Simulation summary

Calculations on the Os$_{\mathrm{Ga}}$ defect in GaAs (charge 0, spin 1/2, about C3v symmetry, nucleus: Os with 4 As at 2.38 to 2.40 Å, part of the defect and with the most spin) with HSE06 (remark: transition-metal guests' couplings missed their lab check; sensitive to the k-mesh; the orbital term is left out, and may be large; the isotropic part lacks core polarization; in a test radical the isotropic part was over 25% off the all-electron value) yield an axial ¹⁸⁹Os hyperfine coupling b (A∥ = a + 2b) of 85.7 MHz.
Calculations on the Os$_{\mathrm{Ga}}$ defect in GaN (charge +2, spin 1/2, about Cs symmetry, nucleus: Os with 4 N at 1.88 to 1.96 Å, part of the defect and with the most spin) with DD-PBE0 on HSE06 geometries (remark: transition-metal guests' couplings missed their lab check; the orbital term is left out, and may be large; the isotropic part lacks core polarization) yield an axial ¹⁸⁹Os hyperfine coupling b (A∥ = a + 2b) of -68.9 MHz.